Computed values

Calculations on a (110)-oriented surface of Ir₃Ni intermetallic (P4/mmm) (thickness t = 5.7 Å) with r²SCAN yield an electron work function of 5.36 eV.

With GGA-PBEsol, we obtain for a slab model of the (001) surface of RuIr₃Co intermetallic (approximately 10 Å thick, indexed in the ordered unit cell, with Ni on the outermost Ir sites) an electron work function of 4.83 eV.

Calculations on a (112̄0)-oriented surface of zirconium niobium nitride (ZrNb₃N₄) (P6̄m2) (thickness t = 7.5 Å) with vdW-DF3-opt1 yield an electron work function of 4.03 eV.

With r²SCAN, we obtain for a (112̄0)-oriented surface of titanium hafnium niobium carbide (TiHf₂NbC₄) (R3m) (thickness t = 8.0 Å) an electron work function of 3.65 eV.

With HSE, we obtain for a (100)-oriented surface of TiIn₂ intermetallic (Cmmm) (thickness t = 8.5 Å) an electron work function of 4.25 eV.

With LDA, we obtain for a (110)-oriented surface of TiVRuSn intermetallic (F4̄3m) (thickness t = 8.9 Å) an electron work function of 4.54 eV.

With r²SCAN, we obtain for a (110)-oriented surface of HfTiMoNi intermetallic (P4mm) (thickness t = 4.5 Å) an electron work function of 4.20 eV.

With HSE, we obtain for a (101)-oriented surface of AgCu₂Al₂ intermetallic (P4/mbm) (thickness t = 10.3 Å) an electron work function of 4.59 eV.

Calculations on a (101)-oriented surface of tantalum copper germanide (Ta₅Cu₄Ge₄) (I4/m) (thickness t = 6.9 Å) with r2SCAN+SOC yield an electron work function of 4.32 eV.

With GGA-PBEsol, we obtain for the (0001) surface of Ca2IrZn6 (P-3m1) (6.0 Å film) an electron work function of 4.21 eV.

With GGA-PBEsol, we obtain for a slab model of the (101) surface of iron cobalt nitride (Fe₆Co₂N) (approximately 8 Å thick, indexed in the ordered unit cell, with Ni on the outermost Co sites) an electron work function of 4.91 eV.

With HSE, we obtain for the (110) surface of Ni4Cu (I4/m) (7.8 Å film) (remark: doubtful) an electron work function of 4.13 eV.

Calculations on a slab model of the (001) surface of zirconium manganese germanide (ZrMnGe) (approximately 14 Å thick, indexed in the ordered unit cell, with Ta on the outermost Zr sites) with LDA yield an electron work function of 3.75 eV.

With r²SCAN, we obtain for the (110) surface of Sc5In4Ga (P4/mmm) (9.0 Å film) an electron work function of 3.78 eV.

With WC, we obtain for a (101̄0)-oriented surface of CaMgAl intermetallic (P6̄2m) (thickness t = 20.3 Å) an electron work function of 2.36 eV.

With GGA-PBEsol, we obtain for a (100)-oriented surface of Hf₅NbIn₂ intermetallic (I4/mmm) (thickness t = 6.5 Å) an electron work function of 4.09 eV.